Computed values

compound, space group, case, functional, remark, result
Cs3MnCl5, I4/mcm, (211) surface, r²SCAN+U+rVV10, -, surface energy 0.29 J/m2
LaPtNbO6, Pc, -, r2SCAN meta-GGA, -, volume 12.9 Å³/atom
MgSc2TiS6, R-3, -, r2SCAN meta-GGA, -, density 2.86 g/cm³; energy above competing phases 43 meV/atom; cohesive energy 5.05 eV/atom
ScTiMn4, R3m, -, r2SCAN meta-GGA, the magnetic order is undecided, magnetic moment 0.62 μB/atom